compound & symmetry & functional & theoretical E$_{gap}$ [eV] & expt. \\
\hline
MoN (molybdenum mononitride) & P6$_{3}$/mmc & LDA (VWN) & 0.00 & MoN (phase not stated): band gap = 0 eV (a metal, no gap) \\
TaIr2Cu & I4/mmm & PBEsol & 0.00 & - \\